[RPA@r²SCAN] InBN2 (P-4m2) (remark: doubtful: the cell and its end members may not have kept one structure): energy of mixing from BN and InN in the F-43m structure = 649.3 meV/atom